Formula  Case  Functional  Remark  Result
Zn adatom on a free-standing 1T-TiS2 monolayer containing a single top-layer S vacancy  transition state for permeation through the layer  r2SCAN+rVV10  -  height above the sheet's mid-plane -0.16 Å; Bader charge of Zn 0.36 e; shortest Zn-S distance 2.29 Å; shortest Zn-Ti distance 2.49 Å; deformation energy of the sheet 1.04 eV
one Zr atom on a substrate-free 1H-MoTe2 single layer with an isolated Te vacancy in the upper atomic plane of Te  transition state for permeation through the layer  r2SCAN+rVV10  -  height above the sheet's mid-plane -3.39 Å; Bader charge of Zr 1.05 e; Hirshfeld moment of Zr 1.72 μB; net spin moment 0.0 μB; shortest Zr-Te distance 2.78 Å; shortest Zr-Mo distance 3.27 Å
one Zn adatom on free-standing monolayer 1T-PtSe2 with one Pt vacancy  binding site reached from above the sheet  r2SCAN+rVV10  this method missed its lab check  height above the sheet's mid-plane 2.68 Å
one H atom on suspended single-layer 1H-MoS2 with one upper-face S replaced by O  incident from below, resting where it lands  r2SCAN+rVV10  -  height above the sheet's mid-plane -2.73 Å; Bader charge of H 0.00 e; magnetic moment in the PAW sphere of H 0.05 μB; shortest distance from the guest H to the sheet's S 1.38 Å; largest displacement of an atom of the sheet 0.23 Å; net spin moment 1 μB
one calcium atom on free-standing monolayer 1H-MoSe2 with oxygen in place of one selenium of the upper face  binding site reached from above the sheet  r2SCAN+rVV10  this method missed its lab check  height above the sheet's mid-plane 2.93 Å
one Pd atom on free-standing single-layer trigonal-prismatic (1H) MoS2 with one top-face S vacancy, at 6% biaxial tensile strain  transition state for permeation through the layer  r2SCAN+rVV10  -  height above the sheet's mid-plane 0.55 Å; Bader charge of Pd -0.01 e; Hirshfeld moment of Pd 0.01 μB; net spin moment 0.0 μB; shortest Pd-S distance 2.25 Å; shortest Pd-Mo distance 2.60 Å
one yttrium atom on free-standing monolayer 1H-MoTe2 with oxygen in place of one tellurium of the upper face  adatom binding site reached from the lower side  r2SCAN+rVV10  this method missed its lab check  height above the sheet's mid-plane -3.78 Å
Cd adatom on a free-standing 1T-HfS2 monolayer containing a single top-layer S vacancy  transition state for permeation through the layer  r2SCAN+rVV10  -  height above the sheet's mid-plane -0.45 Å; Bader charge of Cd -0.02 e; shortest Cd-S distance 2.52 Å; shortest Cd-Hf distance 2.63 Å; deformation energy of the sheet 2.54 eV